Calculated properties

- hydrogen interstitial (H_i) in amorphous In-Zn oxide with In:Zn = 1:3, independent structural model 7 with 153 atoms: r²SCAN (remark: a learned potential made the glass; not checked against measurements; the RPA puts such levels lower in energy) (+1/-1) transition level below the conduction band minimum (most stable site for each charge state, hydride only for charge -1) -1.33 eV
- alpha-quartz silica (space group P3221, No. 154), Ag_i, charge 0, spin 1/2, about C2 symmetry, nucleus: O with 2 Si at 1.60 to 1.63 Å, 3.68 Å from the atom with the most spin, mean of 2 alike: r²SCAN on HSE06 geometries (remark: this charge is never the stable one; in a test radical the isotropic part was over 25% off the all-electron value) isotropic part of the ¹⁷O hyperfine tensor -9.92 MHz, anisotropic ¹⁷O hyperfine coupling constant b (A∥ = a + 2b) -1.61 MHz
- low-density non-crystalline InGaZnO4 (mass density 4.75 g/cm³), Zn atom (bonded to 3 O and 1 H; to 4 O without the defect; 1.68 Å from the defect) at interstitial H (charge -1; as H on metal; nearest metals Zn at 1.6 Å, Zn at 1.7 Å, Ga at 3.7 Å, In at 3.8 Å and Zn at 3.9 Å): r²SCAN (remark: such values missed their lab check; a learned potential made the glass; usually not the lowest form at this charge; includes a lasting rearrangement of the glass) C_Q (e²qQ/h) of ⁶⁷Zn 12.7 MHz, quadrupole asymmetry parameter η 0.44
- clean Ru(0001), ordered monolayer of the carboxylic acid C12H24O3 (R-COOH → RCOO* + ½ H2, R = 11-hydroxyundecyl): rev-vdW-DF2 (remark: not checked against measurements; a small difference, which magnifies errors) differential reaction energy per molecule from 3.97 to 4.54 molecules/nm² (negative = favorable) -2.6 eV, differential reaction energy per molecule from 4.54 to 5.29 molecules/nm² (negative = favorable) -1.7 eV
- a-Si3N4 with 4.3 NH2/nm² and 4.3 NH/nm², MoO2Cl2 adsorbed on a full inhibitor layer of CF3C2H4SH (bound by CF3C2H4SH + NH2* → C3H4SF3* + NH3; 3.4 per nm²), slab cell with a surface area of 1.16 nm²: transition-state theory on optB88-vdW//r²SCAN+rVV10 (remark: not checked against measurements; one patch of a glass that a learned potential made; the slab has a lower form; with estimated vibrations) log10 of the molecular desorption rate constant in s⁻¹ at 250 °C 11.6, log10 of the molecular desorption rate constant in s⁻¹ at 400 °C 12.7
- amorphous InGaO_x (In/Ga = 1/1), O atom (bonded to 3 In and 1 Ga at 1.88 to 2.33 Å), pristine, quenched model 1: HSE06 on r²SCAN geometries (remark: such values missed their lab check; a learned potential made the glass) C_Q(¹⁷O) -2.40 MHz
- amorphous GaZnO_x (Ga/Zn = 1/2), O atom (bonded to 2 Ga and 1 Zn at 1.85 to 2.00 Å), pristine, quenched model 1: r²SCAN (remark: such values missed their lab check; a learned potential made the glass; the sign means little, as η is near 1) C_Q(¹⁷O) -5.49 MHz, quadrupole asymmetry parameter η 0.90
- O-site N in amorphous In-Ga mixed oxide ([In]:[Ga] = 1:2), in place of an O atom that was bonded to two Ga (1.89, 2.10 Å) and two In (2.21, 2.24 Å): DD-PBE0 (remark: a learned potential made the glass; not checked against measurements, and a related check on crystals missed; one site in one model) charge-state transition level (+/−) under the CBM 1.28 eV, charge-state transition level (+/−) referenced to the VBM 2.51 eV